DFT results

TM predicts that the (10-10) face of trigonal Ga2Au2MgSr [P-3m1] (15.4 Å thick layer) (remark: doubtful: it includes the strain energy of another functional's geometry) has a surface formation energy of 1.3 J/m^2.
SG4 gives the (100) face of tetragonal AuSrP [I4_1md] (8.5 Å thick layer) (remark: doubtful: it includes the strain energy of another functional's geometry) a surface formation energy of 0.9 J/m^2.
LDA gives the (100) face of tetragonal RuRb2Cl4Br2 [I4/mmm] (14.2 Å thick layer) (remark: doubtful: it includes the strain energy of another functional's geometry) a surface formation energy of 0.2 J/m^2.
HSE06 gives the (100) face of tetragonal Al5Ni2TaTi2 [P4/mbm] (12.9 Å thick layer) (remark: doubtful: it includes the strain energy of another functional's geometry) a surface formation energy of 1.6 J/m^2.